formula	system	theory	remark	result
Mn_5 cluster on Ru(0001) fully covered with H occupying the fcc hollow sites	lowest form found, unreacted with the surface	PBEsol	the same calculation in r2SCAN+rVV10 missed its lab check; a larger cell may hold a lower, longer shape; rests on an intact structure that is metastable against reacting with the surface	−E_form per atom of the adsorbed cluster, relative to isolated adatoms (positive = stable) 0.50 eV; E_(N−1) + E_1 − E_N (adsorbed clusters and isolated adatom) 0.73 eV; binding energy per atom relative to free atoms (positive = bound) 3.52 eV; energy to split into supported clusters of 3 and 2 atoms 0.91 eV
Bi cluster with 4 atoms on a free-standing MoS₂ single layer containing V_S at one in 16 top S sites	lowest form found, unreacted with the surface	rev-vdW-DF2	the same calculation in r2SCAN+rVV10 missed its lab check; each separated part has a vacancy of its own	−E_form per atom of the adsorbed cluster, relative to isolated adatoms (positive = stable) -0.59 eV; E_(N−1) + E_1 − E_N (adsorbed clusters and isolated adatom) 0.08 eV; energy to split into supported clusters of 2 and 2 atoms 1.24 eV
Ru_3 on low-temperature (α) cristobalite SiO₂(101), 4.9 Cl·nm⁻²	lowest form found, unreacted with the surface	rev-vdW-DF2	the same calculation in r2SCAN+rVV10 missed its lab check; may include a change of the surface itself; rests on an intact structure that is metastable against reacting with the surface	−E_form per atom of the adsorbed cluster, relative to isolated adatoms (positive = stable) 1.80 eV; E_(N−1) + E_1 − E_N (adsorbed clusters and isolated adatom) 3.19 eV
a 6-atom Sb cluster on bare ZrN(100)	lowest form found, unreacted with the surface	PBEsol	the same calculation in r2SCAN+rVV10 missed its lab check; the flat form isn't level	−E_form per atom of the adsorbed cluster, relative to isolated adatoms (positive = stable) -0.12 eV; E_(N−1) + E_1 − E_N (adsorbed clusters and isolated adatom) -0.20 eV; binding energy per atom relative to free atoms (positive = bound) 3.39 eV; energy to split into supported clusters of 4 and 2 atoms 0.34 eV; energy to split into supported clusters of 3 and 3 atoms 0.50 eV
In_6 cluster supported on a MoSe₂ monolayer	lowest form found, unreacted with the surface	r2SCAN+rVV10	this method missed its lab check; a larger cell may hold a lower, longer shape	−E_form per atom of the adsorbed cluster, relative to isolated adatoms (positive = stable) 0.63 eV; binding energy per atom relative to free atoms (positive = bound) 1.85 eV; energy to split into supported clusters of 4 and 2 atoms 1.31 eV; energy to split into supported clusters of 3 and 3 atoms 1.88 eV
supported Mg_2 cluster on θ-TaN(0001) terminated by a complete NH layer at the next N positions	lowest form found, unreacted with the surface	r2SCAN+rVV10	this method missed its lab check; the program warned about an electronic state; the slab's magnetism may be an artefact; an idealized termination	−E_form per atom of the adsorbed cluster, relative to isolated adatoms (positive = stable) -0.05 eV; E_(N−1) + E_1 − E_N (adsorbed clusters and isolated adatom) -0.09 eV; formation energy per atom with respect to bulk metal -0.14 eV; binding energy per atom relative to free atoms (positive = bound) 1.95 eV
Co5 cluster adsorbed on the clean (001) surface of monoclinic WO₃	lowest form found, unreacted with the surface	r2SCAN+rVV10	this method missed its lab check; may include a change of the surface itself; an atom lies within the surface; includes the cost of raising sunken adatoms to the surface	−E_form per atom of the adsorbed cluster, relative to isolated adatoms (positive = stable) -0.61 eV; E_(N−1) + E_1 − E_N (adsorbed clusters and isolated adatom) -0.65 eV
cluster of 3 Sn atoms on the bare TiC(100) surface	lowest form found, unreacted with the surface	PBEsol	the same calculation in r2SCAN+rVV10 missed its lab check	−E_form per atom of the adsorbed cluster, relative to isolated adatoms (positive = stable) 0.82 eV; E_(N−1) + E_1 − E_N (adsorbed clusters and isolated adatom) 1.20 eV
cluster of 2 Sb atoms on adsorbate-free Ge(100) in the p(2×2) buckled-dimer reconstruction	lowest form found, unreacted with the surface	PBEsol	the same calculation in r2SCAN+rVV10 missed its lab check; may include a change of the surface itself; the intact adatom is only metastable	−E_form per atom of the adsorbed cluster, relative to isolated adatoms (positive = stable) 0.62 eV; E_(N−1) + E_1 − E_N (adsorbed clusters and isolated adatom) 1.23 eV
cluster of 3 Mn atoms on the bare TaC(100) surface	lowest form found, unreacted with the surface	r2SCAN+rVV10	this method missed its lab check; its magnetic state differs between methods	−E_form per atom of the adsorbed cluster, relative to isolated adatoms (positive = stable) 0.59 eV; E_(N−1) + E_1 − E_N (adsorbed clusters and isolated adatom) 0.88 eV; binding energy per atom relative to free atoms (positive = bound) 2.78 eV
Zn_6/h-BN monolayer	lowest form found, unreacted with the surface	rev-vdW-DF2	the same calculation in r2SCAN+rVV10 missed its lab check; a larger cell may hold a lower, longer shape	−E_form per atom of the adsorbed cluster, relative to isolated adatoms (positive = stable) 0.14 eV; E_(N−1) + E_1 − E_N (adsorbed clusters and isolated adatom) 0.15 eV; formation energy per atom with respect to bulk metal 0.84 eV; binding energy per atom relative to free atoms (positive = bound) 0.26 eV; energy to split into supported clusters of 4 and 2 atoms 0.26 eV; energy to split into supported clusters of 3 and 3 atoms 0.48 eV
Ni_6 on bare wz-ZnO(101̄0)	lowest form found, unreacted with the surface	HSE06+D3(BJ)//r2SCAN+rVV10	the same calculation in r2SCAN+rVV10 missed its lab check; the intact adatom is only metastable	−E_form per atom of the adsorbed cluster, relative to isolated adatoms (positive = stable) 0.74 eV
cluster of 2 Co atoms on the bare GaN(101̄0) surface	lowest form found, unreacted with the surface	r2SCAN+rVV10	this method missed its lab check; the intact adatom is only metastable	−E_form per atom of the adsorbed cluster, relative to isolated adatoms (positive = stable) 0.44 eV; E_(N−1) + E_1 − E_N (adsorbed clusters and isolated adatom) 0.88 eV
a 5-atom Bi cluster on Al(111)	lowest form found, unreacted with the surface	r2SCAN+rVV10	this method missed its lab check	−E_form per atom of the adsorbed cluster, relative to isolated adatoms (positive = stable) -0.11 eV; E_(N−1) + E_1 − E_N (adsorbed clusters and isolated adatom) -0.06 eV; binding energy per atom relative to free atoms (positive = bound) 2.74 eV; energy to split into supported clusters of 3 and 2 atoms -0.01 eV
adsorbed In_2 cluster on the clean (001) surface of C54-type TiSi₂	lowest form found, unreacted with the surface	r2SCAN+rVV10	this method missed its lab check; rests on an intact structure that is metastable against reacting with the surface; the thin slab distorts; the surface is metastable, as it has a lower form	−E_form per atom of the adsorbed cluster, relative to isolated adatoms (positive = stable) 0.25 eV; E_(N−1) + E_1 − E_N (adsorbed clusters and isolated adatom) 0.49 eV; binding energy per atom relative to free atoms (positive = bound) 2.81 eV
Mg2 cluster adsorbed on the clean (1̄11) surface of monoclinic HfO₂	lowest form found, unreacted with the surface	PBEsol	the same calculation in r2SCAN+rVV10 missed its lab check; rests on an intact structure that is metastable against reacting with the surface	−E_form per atom of the adsorbed cluster, relative to isolated adatoms (positive = stable) 0.04 eV; E_(N−1) + E_1 − E_N (adsorbed clusters and isolated adatom) 0.07 eV
Ta ad-cluster of 5 atoms on Pt(111)	lowest form found, unreacted with the surface	RPBE	the same calculation in r2SCAN+rVV10 missed its lab check; rests on an intact structure that is metastable against reacting with the surface	−E_form per atom of the adsorbed cluster, relative to isolated adatoms (positive = stable) -0.50 eV; E_(N−1) + E_1 − E_N (adsorbed clusters and isolated adatom) -0.44 eV; formation energy per atom with respect to bulk metal 0.52 eV; binding energy per atom relative to free atoms (positive = bound) 6.96 eV; energy to split into supported clusters of 3 and 2 atoms 0.14 eV
6-atom Re cluster on bare β-Si₃N₄(0001)	lowest form found, unreacted with the surface	rev-vdW-DF2	the same calculation in r2SCAN+rVV10 missed its lab check; the surface is metastable, as it has a lower form	−E_form per atom of the adsorbed cluster, relative to isolated adatoms (positive = stable) 0.75 eV; E_(N−1) + E_1 − E_N (adsorbed clusters and isolated adatom) 1.25 eV; formation energy per atom with respect to bulk metal 1.64 eV; binding energy per atom relative to free atoms (positive = bound) 6.44 eV; energy to split into supported clusters of 3 and 3 atoms -1.53 eV
cluster of 3 Sn atoms on the bare NiAl(110) surface	lowest form found, unreacted with the surface	RPBE	the same calculation in r2SCAN+rVV10 missed its lab check	−E_form per atom of the adsorbed cluster, relative to isolated adatoms (positive = stable) 0.13 eV; E_(N−1) + E_1 − E_N (adsorbed clusters and isolated adatom) 0.19 eV; binding energy per atom relative to free atoms (positive = bound) 3.26 eV
Sn ad-cluster of 6 atoms on Ir(111)	lowest form found, unreacted with the surface	r2SCAN+rVV10	this method missed its lab check; a larger cell may hold a lower, longer shape	−E_form per atom of the adsorbed cluster, relative to isolated adatoms (positive = stable) 0.03 eV; E_(N−1) + E_1 − E_N (adsorbed clusters and isolated adatom) -0.02 eV; binding energy per atom relative to free atoms (positive = bound) 4.98 eV; energy to split into supported clusters of 4 and 2 atoms -0.08 eV; energy to split into supported clusters of 3 and 3 atoms -0.15 eV
5-atom Nb cluster on bare β-Mo₂N(001)	lowest form found, unreacted with the surface	PBEsol	the same calculation in r2SCAN+rVV10 missed its lab check	−E_form per atom of the adsorbed cluster, relative to isolated adatoms (positive = stable) 0.73 eV; E_(N−1) + E_1 − E_N (adsorbed clusters and isolated adatom) 0.80 eV; formation energy per atom with respect to bulk metal 0.88 eV
3-atom Nb cluster on CH₃-terminated Si(111), with one CH₃ per top-layer Si atom	lowest form found, unreacted with the surface	r2SCAN+rVV10	this method missed its lab check; an atom lies within the surface; includes the cost of raising sunken adatoms to the surface; rests on an intact structure that is metastable against reacting with the surface	−E_form per atom of the adsorbed cluster, relative to isolated adatoms (positive = stable) -0.03 eV; E_(N−1) + E_1 − E_N (adsorbed clusters and isolated adatom) 1.32 eV
Zn ad-cluster of 3 atoms on Cu(100)	lowest form found, unreacted with the surface	r2SCAN+rVV10	this method missed its lab check	−E_form per atom of the adsorbed cluster, relative to isolated adatoms (positive = stable) 0.11 eV; E_(N−1) + E_1 − E_N (adsorbed clusters and isolated adatom) 0.18 eV; formation energy per atom with respect to bulk metal -0.15 eV; binding energy per atom relative to free atoms (positive = bound) 1.84 eV
Sn_6 adsorbed on 4H-SiC(0001) precovered with 1 ML of H (one atop each topmost Si)	lowest form found, unreacted with the surface	PBEsol	the same calculation in r2SCAN+rVV10 missed its lab check	−E_form per atom of the adsorbed cluster, relative to isolated adatoms (positive = stable) 2.43 eV; E_(N−1) + E_1 − E_N (adsorbed clusters and isolated adatom) 3.33 eV; energy to split into supported clusters of 4 and 2 atoms 4.31 eV; energy to split into supported clusters of 3 and 3 atoms 5.01 eV
cluster of 2 Re atoms on the bare InP(110) surface	lowest form found, including any reaction with the surface	r2SCAN+rVV10	this method missed its lab check; may include a change of the surface itself; an atom lies within the surface; it reacts with the surface, and a lower structure may well be missing	−E_form per atom of the adsorbed cluster, relative to isolated adatoms (positive = stable) 1.03 eV; formation energy per atom with respect to bulk metal 2.37 eV; binding energy per atom relative to free atoms (positive = bound) 5.59 eV
Zn ad-cluster of 4 atoms on Co(0001)	lowest form found, unreacted with the surface	r2SCAN+rVV10	this method missed its lab check; a larger cell may hold a lower, longer shape; the program warned about an electronic state; a cluster changed between flat and heaped in this method	−E_form per atom of the adsorbed cluster, relative to isolated adatoms (positive = stable) 0.06 eV; E_(N−1) + E_1 − E_N (adsorbed clusters and isolated adatom) 0.14 eV; formation energy per atom with respect to bulk metal -0.14 eV; binding energy per atom relative to free atoms (positive = bound) 1.83 eV; energy to split into supported clusters of 2 and 2 atoms 0.29 eV
a 6-atom Sb cluster on Ag(111)	lowest form found, unreacted with the surface	r2SCAN+rVV10	this method missed its lab check; a larger cell may hold a lower, longer shape	−E_form per atom of the adsorbed cluster, relative to isolated adatoms (positive = stable) 0.42 eV; E_(N−1) + E_1 − E_N (adsorbed clusters and isolated adatom) 0.34 eV; binding energy per atom relative to free atoms (positive = bound) 3.11 eV; energy to split into supported clusters of 4 and 2 atoms 0.29 eV; energy to split into supported clusters of 3 and 3 atoms 0.00 eV
Ta ad-cluster of 5 atoms on Rh(111)	lowest form found, unreacted with the surface	r2SCAN+rVV10	this method missed its lab check; the program warned about an electronic state; the slab's magnetism may be an artefact	−E_form per atom of the adsorbed cluster, relative to isolated adatoms (positive = stable) -0.22 eV; E_(N−1) + E_1 − E_N (adsorbed clusters and isolated adatom) -0.13 eV; formation energy per atom with respect to bulk metal 0.44 eV; binding energy per atom relative to free atoms (positive = bound) 7.87 eV; energy to split into supported clusters of 3 and 2 atoms 0.20 eV
a 4-atom Bi cluster on bare MgO(100)	lowest form found, unreacted with the surface	PBEsol	the same calculation in r2SCAN+rVV10 missed its lab check	−E_form per atom of the adsorbed cluster, relative to isolated adatoms (positive = stable) 1.97 eV; E_(N−1) + E_1 − E_N (adsorbed clusters and isolated adatom) 3.13 eV; binding energy per atom relative to free atoms (positive = bound) 2.51 eV; energy to split into supported clusters of 2 and 2 atoms 2.94 eV
Re ad-cluster of 3 atoms on Ta(110)	lowest form found, unreacted with the surface	r2SCAN+rVV10	this method missed its lab check	−E_form per atom of the adsorbed cluster, relative to isolated adatoms (positive = stable) 0.06 eV; E_(N−1) + E_1 − E_N (adsorbed clusters and isolated adatom) 0.31 eV; formation energy per atom with respect to bulk metal 0.90 eV; binding energy per atom relative to free atoms (positive = bound) 7.06 eV
Sb_2 cluster supported on a MoTe₂ monolayer	lowest form found, unreacted with the surface	r2SCAN+rVV10	this method missed its lab check	−E_form per atom of the adsorbed cluster, relative to isolated adatoms (positive = stable) 1.20 eV; E_(N−1) + E_1 − E_N (adsorbed clusters and isolated adatom) 2.41 eV; binding energy per atom relative to free atoms (positive = bound) 1.61 eV
Ru_2 cluster supported on bare rutile TiO₂(110)	lowest form found, unreacted with the surface	HSE06+D3(BJ)//r2SCAN+rVV10	the same calculation in r2SCAN+rVV10 missed its lab check; the intact adatom is only metastable; depends on the slab's thickness	−E_form per atom of the adsorbed cluster, relative to isolated adatoms (positive = stable) 0.68 eV; E_(N−1) + E_1 − E_N (adsorbed clusters and isolated adatom) 1.35 eV